DFT results

r2SCAN predicts that Au substituting for Ge at the 90° Shockley partial in germanium (Fd-3m, no. 227) (Burgers vector 1/6⟨112⟩, line along ⟨110⟩, glide plane (111), core structure: glide set, with the double-period reconstruction, one defect per 16.1 Å of line) has a distance from Au to its nearest atom (at the core, charge -1) of 2.44 Å, a Löwdin charge of Au (at the core, charge -1) of 0.70 e, a distance of its best site from the core's centre (charge -1) of 1.0 Å and an excess Voronoi volume of its best site in the clean core (charge -1) of 2.6 %. r2SCAN predicts that an Au atom dissolved interstitially in amorphous SiO2 (net charge +1, mean of per-cell minimum-energy sites) (remark: this method missed its lab check; a learned potential made the glass) has a distance from Au to its nearest atom of 2.10 Å.